According to HSE06, NaMgBN2 in I-4m2 has a calculated smallest direct gap of 4.111 eV.